Simulation summary

According to DFT-r2SCAN, TiMnRh4Zn2 (space group P4/mmm) has a ΔEf of -0.7 eV/atom.
According to r²SCAN+rVV10, monoclinic Cs₃US₄ (space group P2/c, #13) has a ΔEf of -1.6 eV/atom.
At the r²SCAN+rVV10 level, monoclinic C₁₂H₁₂Cu₂N₈ (space group P2₁/c, #14) shows a ΔEf of 0.0 eV/atom.
According to r²SCAN+U, trigonal Rb₃U₂NpO₉ (space group P-3m1, #164) has a ΔEf of -3.1 eV/atom.
At the DFT-r2SCAN level, CaAl2S4 (space group Pnma) shows a ΔEf of -1.6 eV/atom.
At the DFT-r2SCAN level, monoclinic Mn₂PdS₄ (space group C2/m, #12) shows a ΔEf of -0.7 eV/atom.
According to DFT-r2SCAN, tetragonal MgHf₂Ni₉ (space group P4/mmm, #123) has a ΔEf of -0.3 eV/atom.
At the DFT-r2SCAN level, rhombohedral Na₃In₃TeS₈ (space group R-3m, #166) shows a ΔEf of -0.9 eV/atom.
At the DFT-r2SCAN level, orthorhombic V₁₂AuGe₃ (space group Pmmm, #47) shows a ΔEf of -0.3 eV/atom.
At the DFT-r2SCAN level, orthorhombic Ca₃Ag₂Sn₃ (space group Cmcm, #63) shows a ΔEf of -0.6 eV/atom.
According to DFT-r2SCAN, tetragonal La₂YPd₄Sn₃ (space group P-4m2, #115) has a ΔEf of -0.9 eV/atom.
At the DFT-r2SCAN level, cubic Nb₂CrRu (space group Fm-3m, #225) shows a ΔEf of -0.1 eV/atom.
According to DFT-r2SCAN, Ba2LaPd9 (space group R-3m) has a ΔEf of -0.6 eV/atom.
At the DFT-r2SCAN level, FeCoNi2 (space group I4/mmm) shows a ΔEf of -0.1 eV/atom.
According to r²SCAN+U, trigonal AcCrOsO₆ (space group P312, #149) has a ΔEf of -2.3 eV/atom.
At the r²SCAN+rVV10 level, triclinic C₂₁H₁₃CdNO₄ (space group P-1, #2) shows a ΔEf of -0.2 eV/atom.